Calculated properties

## metathesis reaction NbI5 + BH3 → NbHI4 + BH2I in the gas phase
r2SCAN-D4//ωB97X-D3(BJ) results
remark: not checked against measurements
enthalpy of reaction at 298 K: 6.3 kJ/mol